Calculated properties

| Compound | Space group | System | Functional | Result |
|---|---|---|---|---|
| K2TaNbO6 | R3m | 2 + 2 superlattice | GGA-PBEsol | m_e* 0.48 m_e |
| Rh6IrPt | P4/mmm | periodic 1/1 multilayer | rSCAN | DOS near E_F (about ±0.4 eV) 1.341 states/eV per atom |